First-principles data

According to PBE, tetragonal HfNbO4 (I41/amd) (+1.5% (100) biaxial strain) has an energy relative to the unstrained cell of 7.900 meV/atom and a mean in-plane stress, positive in tension of 7.964 GPa.